DFT-HSE06 gives tetragonal AgCuB₂S₄ in #82 an average volume per atom of 15.2 Å3/atom. DFT-r2SCAN predicts that trigonal Sr₂CdO₃ in #164 has an average volume per atom of 15.6 Å3/atom.